Computed values

Mo2NiN3 in P6_3/mmc; r2SCAN meta-GGA (remark: the magnetic order is undecided); maximum local magnetic moment: 1.37 μ_B; energy advantage of parallel spin alignment over the best alternative arrangement: -0.5 meV per magnetic atom
LiNi in P-6m2, double counting: fixed, bands: pbesol, kelvin: 600; PBEsol+DMFT at 600 K with a fixed double counting, paramagnetic; gap in the paramagnetic DMFT spectral function: 0.0 eV; DMFT mass enhancement: 1.61; Sommerfeld constant per formula unit calculated within DMFT: 4.4 mJ/(mol K²); largest persistent on-site moment along one axis in the paramagnetic DMFT solution: 0.12 μ_B; maximum instantaneous local moment along a single axis (DMFT): 0.97 μ_B
IrBiO3 in Pnma; r²SCAN+rVV10; ΔHf: -1.0 eV/atom
zirconium titanate in Cmcm; r2SCAN meta-GGA; net spin moment: 0.0 μB per atom
Mn3AlN in Pm-3m; r2SCAN meta-GGA; calculated VBM–CBM gap: 0.0 eV [measured: band gap = 0 eV (a metal, no gap)]
ferrous molybdate in P2_1; r²SCAN+U; maximum local magnetic moment: 3.90 μ_B; magnetization: 0.18 T; energy advantage of parallel spin alignment over the best alternative arrangement: -84.5 meV per magnetic atom
Y2BeSi2 in P4/mbm; r2SCAN meta-GGA; density: 4.16 g/cm^3; energy above the convex hull of competing phases: 221 meV atom⁻¹; cohesive energy Ec: 4.85 eV/atom; density of states at the Fermi level: 0.25 per eV per atom
GaInS in P-3m1; r²SCAN+rVV10; net spin moment: 0.0 μB per atom